DFT results

Nb₂NiPd₉ (P4/mmm) by r²SCAN -> formation enthalpy -0.31 eV per atom
Hf₃Pt₃Zn₂ (P6₃/mcm) by r²SCAN -> formation enthalpy -0.92 eV per atom
K4HfO4 (P-1) by r²SCAN -> formation enthalpy -2.27 eV per atom
Hf₃Pt₁₂In (P4/mmm) by r²SCAN -> formation enthalpy -1.00 eV per atom
Hg₃SiTe₂F₆ (C2/m) by r2SCAN+rVV10 -> formation enthalpy -2.01 eV per atom
ordered Hf₀.₂₅Zr₀.₂₅Ti₀.₅N (P2/m) by r²SCAN -> formation enthalpy -1.89 eV per atom
TiNiSi-type LaPtSn by r²SCAN -> formation enthalpy -1.15 eV per atom
RbPbCoCl5 (C2/c) by r2SCAN+U+rVV10 -> formation enthalpy -1.43 eV per atom